DFT results

Formula; Symmetry; Functional; Remark; Formation enthalpy [eV per atom]
rhombohedral Pb5Cd2Se2Te5; R3m, rhombohedral; DFT (LDA); doubtful: it includes the strain energy of another functional's geometry; -0.39
rhombohedral NiMoCl6; R-3, rhombohedral; DFT-PBEsol; -; -0.79
InGeP; P63mc; DFT-HSE06; doubtful: it includes the strain energy of another functional's geometry; 0.10
ZrTaPt8; Cmmm; DFT-PBEsol; -; -0.37
Mg3SiO; Pm-3m; SCAN; -; -1.15
tetragonal Zr4N2O5; I4cm, tetragonal; DFT-HSE06; -; -3.00
monoclinic PtTaF6; C2/m, monoclinic; rev-vdW-DF2; -; -2.30
orthorhombic InCuGeS3; Ama2, orthorhombic; PET-OMat-S (machine-learned potential); -; -0.29
trigonal ZrMo3V2N6; P3m1, trigonal; DFT-PBEsol; -; -0.97
ScSb2; P4/nmm; rVV10; doubtful: it includes the strain energy of another functional's geometry; -0.42
monoclinic SnSiSSe3; P2_1/m, monoclinic; DFT-r2SCAN; doubtful: it includes the strain energy of another functional's geometry; -0.40
orthorhombic MnCr6Al6; Immm, orthorhombic; WC; doubtful: it includes the strain energy of another functional's geometry; 0.09